Simulation summary

At the SCAN level, BaC4O4 (I41/amd) (remark: doubtful: it includes the strain energy of another functional's geometry) shows a formation energy per atom of -1.3 eV per atom.
According to PBEsol, cubic Hf-Pd compound Hf$_3$Pd (Pm$\bar{3}$n) has a formation energy per atom of -0.3 eV per atom.
According to r2SCAN+D3(BJ), orthorhombic ordered ScSe$_{0.2}$S$_{0.8}$ (Immm) has a formation energy per atom of -2.2 eV per atom.
At the MACE-MPA-0 (machine-learned potential) level, rhombohedral ordered In$_{0.25}$Al$_{0.75}$P$_{0.5}$As$_{0.5}$ (R3m) shows a formation energy per atom of -0.4 eV per atom.